DFT results

When triclinic Au₄S₄I₃Br (No. 1) is calculated with optB88-vdW (remark: doubtful: the gap is so narrow that the bands may be inverted), the hole eff. mass (directional harmonic avg.) is 1.308 m_e.

We ran PET-OMat-S (machine-learned potential) on CaIrSn3 (I4mm) and found that its atomic volume is 26 Å3/atom.